Simulation summary

## a shorted capacitor of tetragonal (P4mm) BaTiO3 (001) between SrO-ended SrRuO3(001) electrodes, 17 cation planes thick, ending in TiO2, cubic perovskite SrRuO3 strained to fit the film, abrupt single-domain model, with Zr in place of all the outermost cations at its top interface, polarized toward the top interface
r2SCAN+rVV10 results
remark: not checked against measurements
ratio of the out-of-plane polarization in the middle of the film to that of the bulk: 82 %

## shorted metal-ferroelectric-metal structure of Pca2_1 Hf0.5Zr0.5O2(001) with W(110) as top and bottom electrodes, monodomain ferroelectric 4 cation layers thick, bcc W strained to be commensurate with it, ordered cation sublattice, sharp interfaces, zero of polarization at cubic fluorite
r2SCAN+rVV10 results
remark: not checked against measurements; rough, as the film has no bulk-like middle
ratio of the out-of-plane polarization in the middle of the film to that of the bulk: 113 %